Computed values

[r²SCAN+rVV10] K3TaBr8 in P63mc: calculated minimum direct band gap = 1.41 eV, calculated E_g (with SOC) = 1.27 eV
[r²SCAN+rVV10] Zr2Te4O11Cl2 in P-1: in-plane electron effective mass = 1.9 m₀, n-type DOS effective mass = 3.7 m₀, effective density of states at the conduction band edge at 300 K = 1.8e+20 cm⁻³, energy separation to the next conduction band = 0.02 eV, m_h = 1.0 m₀, in-plane effective mass of holes = 0.91 m₀
[r²SCAN] BaZn2SbAs in P4/nmm: modulus of rigidity = 24.0 GPa, E-modulus = 62.7 GPa, transverse contraction ratio = 0.31, volumetric mass density = 6.32 g cm⁻³, B = 53.6 GPa, universal anisotropy index A^U = 0.98
[r²SCAN] Zn3In2O6 in P21/m: Pugh's ductility index (B/G) = 3.40, longitudinal sound velocity = 5.65 km s⁻¹, S-wave velocity V_S = 2.60 km s⁻¹, average elastic wave velocity v_m = 2.92 km s⁻¹, Θ_D = 375 K, κ_min = 1.1 W/(m·K)
[r²SCAN] RbHg3F9 in P6/mmm: real dielectric function ε_1(633 nm) = 0.06, ε_2 at 633 nm = 0.19
[r²SCAN+rVV10] Sr3Ni in Cmcm: σ_abs/V for a small spherical nanoparticle in water at λ = 400–700 nm = 38 μm²/μm³, σ_abs/V for a small spherical nanoparticle in water at λ = 700–1350 nm = 7.3 μm²/μm³
[r²SCAN+rVV10] Ag5GeTe6 in C2/m: DOS at the Fermi level = 0.49 per eV per atom
[r²SCAN] Mg2TiRh3 in Cmmm: reflectivity (450 nm) = 50 %, reflectivity (550 nm) = 48 %, reflectivity (633 nm) = 50 %, reflectivity (650 nm) = 51 %
[r²SCAN] LaIr2Ge4 in Pnma: principal EFG component V_zz at the La site = 4.78 ×10²¹ V/m², quadrupole asymmetry parameter for lanthanum = 0.47, La quadrupolar coupling constant C_Q (absolute value) = 23.8 MHz, highest La NQR frequency = 4.99 MHz
[r²SCAN+rVV10] GeHSe in Immm: nearest-neighbour spacing d(H–H) = 0.75 angstrom, first-neighbor distance r(Ge–Se) = 2.47 angstrom
[r²SCAN+rVV10 shifted to the HSE06 gap] KNaPu2Br8 in P2/m: long-wavelength limit of the optical refractive index n_∞ = 1.73, high-frequency dielectric constant ε_∞ = 2.98, refractive index at a wavelength of 589 nm = 1.75, birefringence in the long-wavelength limit = 0.075, birefringence at 589 nm = 0.082, V_d = 39
[r²SCAN+rVV10] Cs2KGaAs2 in Ibam: m_e* along a = 0.17 m₀, c-axis electron effective mass = 0.19 m₀, b-axis electron effective mass = 0.23 m₀
[r²SCAN+rVV10 shifted to the HSE06 gap] Pb(NH3)2Cl2 in C2/m: refractive index at 589 nm at 45° to the c axis = 1.73, refractive index at 589 nm in a direction 41° from the a axis = 1.82, refractive index at 589 nm for light polarized along b = 1.84
[r²SCAN+rVV10] RbK2GeSe3 in C2/m: formation energy relative to the convex hull = 6 meV per atom, cohesive energy of the solid = 3.28 eV per atom, volumetric mass density = 3.50 g cm⁻³
[r²SCAN] MgPtGa in P63/mmc: wavelength at the reflectance minimum = 440 nm, reflectance at the dip minimum = 40 %
[HSE] gillardite (Cu3Ni(OH)6Cl2): calculated bandgap = 3.81 eV
[r²SCAN] Hf2Ga3 in P4/m: L* = 77, CIE 1976 a* coordinate = 1, colour coordinate b* = -1, CIE 1976 a,b chroma = 2
[r²SCAN] LiHoS2 in R-3m: first-neighbor distance r(Ho–S) = 2.72 angstrom, first-neighbor distance r(Li–S) = 2.73 angstrom
[r²SCAN+U] Cd2Fe2O7 in Fd-3m: net magnetization = 0.59 T
[r²SCAN+rVV10] Ca4AsAt5 in C2/m: cell volume per atom = 37.9 Å3/atom
[r²SCAN] Ra2MgReO6 in Fm-3m: heat of formation = -2.61 eV per atom
[r²SCAN+U] La2NiCoO6 in P21/c: C11 = 290 GPa, C12 = 122 GPa, C13 = 135 GPa, C22 = 256 GPa, C23 = 94.3 GPa, C33 = 258 GPa
[r²SCAN+U] BiMnO3 in C2/c: C44 = 41.8 GPa, C55 = 63.4 GPa, C66 = 66.8 GPa, C15 = 26.1 GPa, C25 = 14.0 GPa, C35 = -5.8 GPa
[r²SCAN] Rb2Ga3 in I4/mmm: per-atom electron population of the occupied Rb(4p) states = 6.0, band center ε_4p − E_VBM of occupied Rb states = -13.16 eV, per-atom electron population of the occupied Ga(4s) states = 1.2, band center ε_4s − E_VBM of occupied Ga states = -5.95 eV, per-atom electron population of the occupied Ga(4p) states = 2.3, band center ε_4p − E_VBM of occupied Ga states = -2.64 eV
[r²SCAN] α-lithium praseodymium double tungstate: modulus of rigidity = 40.6 GPa, E-modulus = 105 GPa, transverse contraction ratio = 0.29, volumetric mass density = 6.76 g cm⁻³, B = 79.2 GPa, universal anisotropy index A^U = 0.61
[r²SCAN] SrCa2Ag6 in P6/mmm: mean net atomic charge of Sr from Bader analysis = 1.37 e, mean net atomic charge of Ca from Bader analysis = 1.42 e, mean net atomic charge of Ag from Bader analysis = -0.70 e
[r²SCAN] Sc6NiBi2 in P-62m: average Bader volume of Sc = 14.6 Å³, average Bader volume of Ni = 35.3 Å³, average Bader volume of Bi = 41.6 Å³
[r²SCAN] NiRuAl2 in Fm-3m: mean net atomic charge of Ni from Bader analysis = -1.21 e, mean net atomic charge of Ru from Bader analysis = -2.83 e, mean net atomic charge of Al from Bader analysis = 2.02 e
[r²SCAN] Nb6PdPt in I4/mmm: L* = 85, CIE 1976 a* coordinate = -3, colour coordinate b* = 6, CIE 1976 a,b chroma = 6
[r²SCAN+rVV10] C12H20CuN10O6 in P-1: valence band edge splitting ΔE_v between spin channels = 0.28 eV, opposite-spin conduction band edge above the CBM = 1.16 eV
[r²SCAN+rVV10] CdUO2(TeO3)2 in C2/m: per-atom electron population of the occupied Cd(4d) states = 9.9, band center ε_4d − E_VBM of occupied Cd states = -6.56 eV, per-atom electron population of the occupied U(6d) states = 1.7, band center ε_6d − E_VBM of occupied U states = -3.67 eV, per-atom electron population of the occupied U(5f) states = 2.6, band center ε_5f − E_VBM of occupied U states = -1.97 eV
[HSE] Rb2Co2O3 in Pnma: calculated minimum direct band gap = 2.79 eV